Compound; Space group; Functional; Remark; DOS near E_F (about ±0.2 eV) [states/eV per atom]; Degree of spin polarisation around E_F [%]; G_VRH [GPa]; Young's modulus (Voigt–Reuss–Hill average) [GPa]; C11 [GPa]; C12 [GPa]
Cr7Ga; I4/mmm; GGA-PBEsol; doubtful; 0.586; 5.11; 113.5; 266.1; 253.5; 18.15